Calculated properties

crystal; space group; system; theory; remark; work function [eV]
Zr5VRu4 (1 1 0) surface; No. 123; 9.1 Å slab; DFT-PBEsol; doubtful; 4.17
Au3In4Sn2; I-4m2; (100) surface, 4.6 Å film; r2SCAN+SOC; -; 4.21
SbSeO; -; Te-on-Sb substitution (Te_Sb) in a sheet, site fraction 1/10; DFT-HSE06; -; 5.28
TaRh; -; (001) film, about 11 Å thick ({0001} on the underlying hexagonal axes); DFT-HSE06; -; 4.46
Sc2ZrNiAu2Al3; -; (010)-oriented film, approximately 12 Å in thickness, {10-10}-oriented in the parent hexagonal frame, copper in place of the outermost gold; DFT-HSE06; -; 3.70
IrB3; P-6m2; (11-20) surface, 7.3 Å film; r2SCAN+D3(BJ)+SOC; -; 5.48
Hf3NbCN2 (1 0 0) surface; No. 107; 4.5 Å slab; DFT-HSE06; -; 2.80
RhIn4 (0 0 1) surface; No. 123; 12.0 Å slab; r2SCAN+rVV10; -; 3.88
YNiCu; -; (110)-oriented film, film thickness ~9 Å, plane indexed on the ordered lattice, Au replacing the outermost Cu atoms; DFT-r2SCAN; -; 3.64
Sc4RhInGa2 (11-20) surface; No. 166; 9.5 Å slab; r2SCAN+rVV10+SOC; -; 3.64
Ca2Ag3In2; C2/m; (001) surface, 19.6 Å film; SCAN+rVV10; -; 4.01
Ti2ZnO; Cmcm; (001) surface, 4.1 Å film; v2-sregTM; -; 3.62
WMoPt4; P4/mmm; (110) surface, 3.9 Å film; DFT-HSE06; -; 4.99
Mg8Ag6Sn (10-11) surface; No. 148; 12.8 Å slab; optPBE-vdW; -; 4.12
Hf2WIrO8 (0 1 0) surface; No. 35; 10.2 Å slab; DFT (LDA); -; 4.99
RuRh8; -; (100)-oriented film, parent-cubic {110} orientation, thickness of about 8 Å, with replacement of the outermost rhodium by gold; DFT-HSE06; -; 5.18
Ba5Mg (1 0 0) surface; No. 12; 20.5 Å slab; DFT-HSE06; -; 2.38
Sn2MnTe4; C2/m; (100) surface, 20.3 Å film; DFT-PBEsol; -; 4.44
ZrAuGa; P-6m2; (11-20) surface, 4.3 Å film; DFT-HSE06; -; 4.28
Ti2VO6 (1 0 0) surface; No. 58; 9.3 Å slab; DFT-PBEsol; -; 5.06
MoInO4 (0 1 0) surface; No. 65; 10.2 Å slab; DFT-r2SCAN; -; 4.81
LaIrAl3; -; (100) film, about 9 Å thick; rVV10; -; 4.00
Ba2LaO3; -; (001)-oriented film, film thickness ~12 Å, plane indexed on the ordered lattice, Ca replacing the outermost Ba atoms; BLYP; -; 0.90
Pd4Cu5 (1 0 0) surface; No. 139; 8.0 Å slab; DFT-r2SCAN; -; 4.59
Sc5RuPd4 (1 1 0) surface; No. 123; 6.9 Å slab; DFT-HSE06; -; 3.76
ScSbSe2Te; No. 8; two-dimensional (2D) nanosheet, 3-layer; r2SCAN+D3(BJ); doubtful; 4.47
WPt3Cu2 (1 0 1) surface; No. 123; 10.7 Å slab; DFT (LDA); -; 5.08
La2PdGa10; -; (101)-oriented film, film thickness ~13 Å, plane indexed on the ordered lattice, In replacing the outermost Ga atoms; DFT-PBEsol; -; 4.02
CaRhSi (1 0 1) surface; No. 129; 14.0 Å slab; DFT (LDA); -; 4.36
LuCd; -; (110) film, about 13 Å thick, with In for the outermost Cd; HISS+SOC; -; 4.06
PdNi4; -; (110)-oriented film, ≈8-Å-thick layer, film plane {210} in the underlying cubic frame; DFT-PBEsol; -; 4.53
SrCaAuAg; -; (110)-oriented film, thickness: approx. 8 Å; HISS; -; 2.68